Simulation summary

IrBiSb in P21/c, monoclinic; r2SCAN; mean Ir Bader volume: 22.6 Å3; mean Bi Bader volume: 26.5 Å3; mean Sb Bader volume: 23.2 Å3
MnCo2ZnN in P4/mmm, tetragonal; r2SCAN; mean Mn Bader volume: 10.3 Å3; mean Co Bader volume: 11.2 Å3; mean Zn Bader volume: 13.6 Å3; mean N Bader volume: 8.2 Å3
CsIn2AcI6 in R3, rhombohedral; r2SCAN+rVV10; mean Cs Bader volume: 41.2 Å3; mean In Bader volume: 32.8 Å3; mean Ac Bader volume: 27.7 Å3; mean I Bader volume: 56.2 Å3
LaMg2Cu2 in I4/mmm, tetragonal; r2SCAN; mean La Bader volume: 24.4 Å3; mean Mg Bader volume: 8.9 Å3; mean Cu Bader volume: 31.6 Å3
LaCuAu4Ga2 in R-3m; r2SCAN; mean La Bader volume: 21.7 Å3; mean Cu Bader volume: 11.1 Å3; mean Au Bader volume: 22.6 Å3; mean Ga Bader volume: 14.7 Å3
Ba8Ag2Ga in C2/m, monoclinic; r2SCAN; mean Ba Bader volume: 41.3 Å3; mean Ag Bader volume: 53.6 Å3; mean Ga Bader volume: 60.2 Å3
Ti20Al3Si9 in Pm, monoclinic; r2SCAN; mean Ti Bader volume: 12.0 Å3; mean Al Bader volume: 20.5 Å3; mean Si Bader volume: 22.5 Å3
La3Fe8B6 in Fmmm, orthorhombic; r2SCAN; mean La Bader volume: 19.2 Å3; mean Fe Bader volume: 11.9 Å3; mean B Bader volume: 10.8 Å3
(N2H6)(H2PO4)2 in P21/c, monoclinic; r2SCAN+rVV10; mean N Bader volume: 11.8 Å3; mean H Bader volume: 1.7 Å3; mean P Bader volume: 2.9 Å3; mean O Bader volume: 16.7 Å3
BaSrSb in P4/nmm, tetragonal; r2SCAN+rVV10; mean Ba Bader volume: 34.2 Å3; mean Sr Bader volume: 23.8 Å3; mean Sb Bader volume: 58.2 Å3
IrIn2 in Fddd; r2SCAN; mean Ir Bader volume: 21.4 Å3; mean In Bader volume: 19.2 Å3
Ni5SnSi in P4/mmm, tetragonal; r2SCAN; mean Ni Bader volume: 12.2 Å3; mean Sn Bader volume: 15.1 Å3; mean Si Bader volume: 10.6 Å3
Sc3TiCo4 in P4/mmm; r2SCAN; mean Sc Bader volume: 10.6 Å3; mean Ti Bader volume: 10.3 Å3; mean Co Bader volume: 19.3 Å3
AgBO2 (silver metaborate) in C2/m, monoclinic; r2SCAN; mean Ag Bader volume: 21.0 Å3; mean B Bader volume: 1.2 Å3; mean O Bader volume: 13.4 Å3
Hf2CuGe4 in Cmcm, orthorhombic; r2SCAN; mean Hf Bader volume: 14.1 Å3; mean Cu Bader volume: 12.6 Å3; mean Ge Bader volume: 19.2 Å3
Sn3SeS2 in C2/c, monoclinic; r2SCAN+rVV10; mean Sn Bader volume: 22.5 Å3; mean Se Bader volume: 29.2 Å3; mean S Bader volume: 26.6 Å3
TiMnGaC in P-3m1, trigonal; r2SCAN; mean Ti Bader volume: 9.4 Å3; mean Mn Bader volume: 10.3 Å3; mean Ga Bader volume: 19.2 Å3; mean C Bader volume: 11.3 Å3
CsRb2CrCl6 in P21/c; r2SCAN+U+rVV10; mean Cs Bader volume: 38.1 Å3; mean Rb Bader volume: 28.7 Å3; mean Cr Bader volume: 9.2 Å3; mean Cl Bader volume: 33.6 Å3
C6H6BrCdNO3 in P-1; r2SCAN+rVV10; mean N Bader volume: 13.6 Å3; mean H Bader volume: 4.8 Å3; mean Cd Bader volume: 16.3 Å3; mean C Bader volume: 9.4 Å3; mean O Bader volume: 18.1 Å3; mean Br Bader volume: 38.6 Å3
B27 titanium monosilicide; r2SCAN; mean Ti Bader volume: 10.6 Å3; mean Si Bader volume: 18.9 Å3
NiRhPdGa in F-43m, cubic; r2SCAN; mean Ni Bader volume: 10.6 Å3; mean Rh Bader volume: 15.9 Å3; mean Pd Bader volume: 15.4 Å3; mean Ga Bader volume: 11.0 Å3
La2Rh5SnB2 in P4/mbm, tetragonal; r2SCAN; mean La Bader volume: 17.9 Å3; mean Rh Bader volume: 17.2 Å3; mean Sn Bader volume: 19.8 Å3; mean B Bader volume: 8.4 Å3
CeCo2As2 in I4/mmm, tetragonal; r2SCAN; mean Ce Bader volume: 19.9 Å3; mean Co Bader volume: 12.5 Å3; mean As Bader volume: 19.0 Å3
Ruddlesden–Popper Sr3V2O7 in I4/mmm, tetragonal; r2SCAN+U; mean Sr Bader volume: 15.9 Å3; mean V Bader volume: 6.7 Å3; mean O Bader volume: 12.9 Å3